Simulation summary

With r²SCAN, we obtain for SrB$_2$S$_4$ (P2$_1$/c) a highest phonon frequency of 790 cm-1, a highest longitudinal phonon frequency at gamma of 790 cm-1, a mean phonon frequency of 348 cm-1, a Debye temperature of the mean phonon frequency of 667 K, a widest phonon gap of 81 cm-1 and a zero point energy of 64.6 meV/atom. Calculations on Cs3Er2I9 (P63/mmc) with r2SCAN+rVV10 yield a highest phonon frequency of 170 cm-1, a highest longitudinal phonon frequency at gamma of 168 cm-1, a mean phonon frequency of 67 cm-1, a Debye temperature of the mean phonon frequency of 129 K, a widest phonon gap of 20 cm-1 and a zero point energy of 12.5 meV/atom. With r²SCAN, we obtain for Mn$_2$Ga$_5$ (P4/mbm) a highest phonon frequency of 267 cm-1, a mean phonon frequency of 161 cm-1, a Debye temperature of the mean phonon frequency of 308 K, a widest phonon gap of 0 cm-1, a zero point energy of 29.9 meV/atom and an isochoric specific heat at 298 K of 0.361 J/(g K). Calculations on Au$_2$O(SeO$_3$)$_2$ (Pba2) with r2SCAN+rVV10 yield a highest phonon frequency of 811 cm-1, a highest longitudinal phonon frequency at gamma of 811 cm-1, a mean phonon frequency of 365 cm-1, a Debye temperature of the mean phonon frequency of 701 K, a widest phonon gap of 102 cm-1 and a zero point energy of 67.9 meV/atom. With r2SCAN+U, we obtain for SrFe$_2$O(BO$_3$)$_2$ (R32) a highest phonon frequency of 1357 cm-1 and a highest longitudinal phonon frequency at gamma of 1356 cm-1. Calculations on AgMg(CO$_3$)$_2$ (P$\bar{1}$) with r²SCAN yield a highest phonon frequency of 1564 cm-1, a highest longitudinal phonon frequency at gamma of 1557 cm-1, a mean phonon frequency of 557 cm-1, a Debye temperature of the mean phonon frequency of 1068 K, a widest phonon gap of 235 cm-1 and a zero point energy of 103.6 meV/atom. Calculations on CaGeSe$_2$ (Pmn2$_1$) with r2SCAN+rVV10 yield a highest phonon frequency of 253 cm-1, a highest longitudinal phonon frequency at gamma of 241 cm-1, a mean phonon frequency of 133 cm-1, a Debye temperature of the mean phonon frequency of 254 K, a widest phonon gap of 0 cm-1 and a zero point energy of 24.7 meV/atom. With r²SCAN, we obtain for Ca6Sn2Ge (P-62m) (remark: may be too low, without LO-TO splitting) a highest phonon frequency of 234 cm-1. Calculations on Sc$_5$Pd$_4$Si$_6$ (Immm) with r²SCAN yield a highest phonon frequency of 471 cm-1, a mean phonon frequency of 229 cm-1, a Debye temperature of the mean phonon frequency of 440 K, a widest phonon gap of 55 cm-1, a zero point energy of 42.6 meV/atom and an isochoric specific heat at 298 K of 0.407 J/(g K). Calculations on AgScP$_2$O$_7$ (P2$_1$/c) with r²SCAN yield a highest phonon frequency of 1253 cm-1, a highest longitudinal phonon frequency at gamma of 1253 cm-1, a mean phonon frequency of 473 cm-1, a Debye temperature of the mean phonon frequency of 908 K, a widest phonon gap of 186 cm-1 and a zero point energy of 88.0 meV/atom. Calculations on μ-Mo$_6$Co$_7$ with r²SCAN yield a highest phonon frequency of 341 cm-1, a mean phonon frequency of 186 cm-1, a Debye temperature of the mean phonon frequency of 357 K, a widest phonon gap of 0 cm-1, a zero point energy of 34.6 meV/atom and an isochoric specific heat at 298 K of 0.305 J/(g K). Calculations on AgInGa$_4$Te$_8$ (C2) with r2SCAN+rVV10 yield a highest phonon frequency of 232 cm-1, a highest longitudinal phonon frequency at gamma of 232 cm-1, a mean phonon frequency of 120 cm-1, a Debye temperature of the mean phonon frequency of 231 K, a widest phonon gap of 18 cm-1 and a zero point energy of 22.4 meV/atom.